DFT results

## Ag7Cu in P4/mmm
MACE-MPA-0 (machine-learned potential) results
V/N: 17.3 A^3/atom

## Cs3Na6SbAs2O12 in I222
PBEsol results
V/N: 17.2 A^3/atom

## ordered Hf0.75Ti0.25Se2 in R-3m, at a pressure of 3 GPa
rev-vdW-DF2 results
V/N: 22.9 A^3/atom

## TlLi2BiCl6 in R-3
HSE06 results
V/N: 29.7 A^3/atom